| compound | symmetry | method | smallest vertical gap relative to the band gap E$_g$, both from DD-r2SCANH [eV] |
|---|---|---|---|
| KCl$_3$ | Pa$\bar{3}$, #205 | DD-r2SCANH | 0.03 |
| B1 LiF | - | DD-r2SCANH | 0.00 |
| Ba2OBr2 | Ibam | DD-r2SCANH with spin-orbit coupling | 0.12 |
| Mo3N2S6 | Amm2 | DD-r2SCANH with spin-orbit coupling | 0.00 |